Computed values

When the (021) facet of orthorhombic bismuth phosphate (space group Cmcm, orthorhombic) is calculated with r²SCAN, the ionization potential is 6.91 eV.
When BaVRuH6 (space group Cc) is calculated with r²SCANh, the total magnetic moment per atom is 0.00 Bohr magnetons per atom.
When rock-salt zinc oxide is calculated with r²SCAN+U, the density is 6.96 g/cm3. Measurements on it find a density of 6.91 g/cm³ (rock salt).
We ran r²SCAN+rVV10 on tetragonal Zn5CN2 (space group P-4m2, tetragonal) and found that its formation energy per atom is -0.04 eV per atom.
We ran r²SCAN on the (100) facet of tetragonal LuTaRu4Sn2 (space group P4/mmm, tetragonal) and found that its surface energy is 2.04 J m⁻².
We ran r²SCAN on the (001) facet of tetragonal Zn2SnGeP4 (space group I-4, tetragonal) and found that its surface energy is 0.93 J m⁻².
We ran r²SCAN on the (100) facet of trüstedtite (trinickel tetraselenide) and found that its surface energy is 0.52 J m⁻².
When cubic TiVBe4 (space group F-43m, cubic) is calculated with r²SCAN, the V/N is 10.5 Å³ per atom.
When monoclinic Sr2YGaO5 (space group Cc, monoclinic) is calculated with r²SCAN+U, the calculated energy gap is 4.10 eV.
When C16 Zr2Ni is calculated with r²SCAN, the total magnetic moment per atom is 0.00 Bohr magnetons per atom.
When Hg2TeSe (space group Cmmm) is calculated with r²SCAN+rVV10, the V/N is 33.5 Å³ per atom.
We ran r²SCAN+U on cubic NaCu3Zn2Ru2O12 (space group Pn-3, cubic) and found that its E(lowest collinear) − E(noncollinear) is 0.0 meV per magnetic atom, its energy gain of noncollinear order at fixed geometry is 0.0 meV per magnetic atom, its stabilisation energy of non-coplanar magnetic order with respect to the lowest-energy planar or collinear order is 0.0 meV per magnetic atom, its stabilisation energy of the lowest-energy order found (collinear or non-collinear) with respect to the candidate's own magnetic order is 0.0 meV per magnetic atom, its net magnetization per magnetic atom after relaxation of the spin directions is 0.00 Bohr magnetons and its magnetization allowing for noncollinear spins is 0.00 T.
We ran r²SCAN+U on triclinic Fe7(BF4)2F18 (space group P-1, triclinic) and found that its compression modulus is 25 GPa.
We ran r²SCAN on orthorhombic ZrTa2Ge3 (space group Pbcm, orthorhombic) and found that its V/N is 17.3 Å³ per atom.
When monoclinic Pd5C3Bi (space group C2/c, monoclinic) is calculated with r²SCAN, the formation energy per atom is -0.04 eV per atom.
We ran r²SCAN+rVV10 on triclinic ordered Cr2Se0.5S2.5 (space group P1, triclinic) (remark: the magnetic order is undecided) and found that its maximum magnetic moment on an individual atom is 2.65 Bohr magnetons, its spontaneous magnetization is 0.00 T and its E(lowest non-FM order) − E(FM) is -22 meV per magnetic atom.
We ran r²SCAN+DMFT at 600 K with a fixed double counting, paramagnetic on CoRh2 (space group P42/mnm) and found that its DMFT bandgap Eg in the PM phase is 0.0 eV, its maximum DMFT instantaneous local moment √⟨m_z²⟩ is 1.70 Bohr magnetons and its largest long-lived local moment along one axis in paramagnetic DMFT is 1.00 Bohr magnetons.
We ran r²SCAN+rVV10 on InSnSiN3 (space group Pca21) and found that its total magnetic moment per atom is 0.00 Bohr magnetons per atom.
We ran r²SCAN+U+rVV10 on cubic LiCu4Mg27O32 (space group Pm-3m, cubic) and found that its formation energy per atom is -2.72 eV per atom.
We ran r²SCAN+rVV10 on orthorhombic Rh2RuTe6 (space group Pnma, orthorhombic) and found that its formation energy per atom is -0.44 eV per atom.
When hexagonal Nb3MnP4 (space group P-6m2, hexagonal) is calculated with r²SCAN+rVV10, the density is 6.15 g/cm3, the decomposition energy ΔEd (compound minus competing phases) is 12 meV per atom, the cohesive energy is 5.73 eV per atom and the D(EF) is 0.23 per eV per atom.
We ran r²SCAN on monoclinic SrNiAg (space group P21/m, monoclinic) and found that its formation energy per atom is -0.13 eV per atom.
When PdB3 (space group P-1) is calculated with r²SCAN, the total magnetic moment per atom is 0.00 Bohr magnetons per atom.
When rhombohedral YRhHgZn3 (space group R3m, rhombohedral) is calculated with r²SCAN, the V/N is 16.9 Å³ per atom.
We ran r²SCAN+rVV10 on SrY3HfN5 (space group P21/m) and found that its total magnetic moment per atom is 0.00 Bohr magnetons per atom.
We ran r²SCAN on monoclinic Ba2Y2S5 (space group P21/m, monoclinic) and found that its V/N is 27.9 Å³ per atom.
We ran isotropic Eliashberg theory in r²SCAN on cubic ordered Hf0.75Ti0.25C (space group Pm-3m, cubic) and found that its Tc obtained from the isotropic Eliashberg equations with the r²SCAN functional is 0.0 K.
We ran r²SCAN on cubic V3Fe4Ga (space group Im-3m, cubic) and found that its compression modulus is 127 GPa.
We ran r²SCAN+U on orthorhombic NiSc3O6 (space group Ibca, orthorhombic) (remark: the magnetic order is undecided) and found that its total magnetic moment per atom is 0.00 Bohr magnetons per atom.
When TaV3Ru4 (space group Im-3m) is calculated with r²SCAN, the maximum magnetic moment on an individual atom is 1.16 Bohr magnetons, the spontaneous magnetization is 0.34 T, the magnitude of the spin polarization at the Fermi level is 75 % and the E(lowest non-FM order) − E(FM) is 38 meV per magnetic atom.
We ran r²SCAN on cubic TiMn2Rh (space group F-43m, cubic) and found that its maximum magnetic moment on an individual atom is 3.89 Bohr magnetons, its spontaneous magnetization is 0.20 T, its magnitude of the spin polarization at the Fermi level is 66 % and its E(lowest non-FM order) − E(FM) is -160 meV per magnetic atom.
We ran r²SCAN+rVV10 on orthorhombic MgAl2SiN4 (space group Pmn21, orthorhombic) and found that its density is 3.22 g/cm3, its decomposition energy ΔEd (compound minus competing phases) is 4 meV per atom and its cohesive energy is 5.71 eV per atom.